Simulation summary

compound & space group & case & functional & remark & result \\
\hline
an SnS-type monolayer of PbSnS2 (Sn and S above, Pb and S below) & - & in a form with no polar shift, on the polar form's lattice & HSE06 on r2SCAN+rVV10 geometries & not checked against measurements & energy relative to the polar form 35.42 meV per 4-atom cell \\
β-Ga2O3 & C2/m & C on O's site next to Li on Ga's site, charge +2, on the O site with 3 Ga at 1.84 to 1.94 Å, the O site with 4 Ga at 1.87 to 2.07 Å and the Ga site with 6 O at 1.94 to 2.08 Å, atom: C with 2 O at 1.29 to 1.30 Å, 1 Ga at 2.12 Å and 1 Li at 2.39 Å, part of the defect & r2SCAN ΔSCF & such values missed their lab check; less sure, as charge may have moved towards the hole & core-level C 1s binding-energy shift (relative to interstitial C at charge +4) -3.12 eV; final-state (screening) part of the C 1s shift (relative to interstitial C at charge +4) -0.35 eV \\
transition state for diffusion of O into the N-terminated ε-TaN(10-11) surface & - & 4.8 oxygen adatoms per square nanometer (4 per cell), all left on the surface but the most weakly bound, which is between its best surface site and its best buried site no deeper than 2.15 Å & rev-vdW-DF2 & the saddle leads to a state with a displaced host atom; the saddle leads to a state with another adatom moved & largest displacement of a host atom (in the cell, from all its O atoms together) 1.96 Å; strain energy of the host lattice (in the cell, from all its O atoms together) 3.59 eV \\
O vacancy with added H near the amorphous La₂O₃/amorphous HfO₂ interface & - & 0.5 Å into the a-HfO₂ from interface 1 & TASK & one site in one model; the passivant doesn't stay bonded at the defect; includes a wider rearrangement of the stack; the same calculation in HSE06 missed its lab check & transition level above valence band of amorphous La2O3 (+3/+1) 1.57 eV \\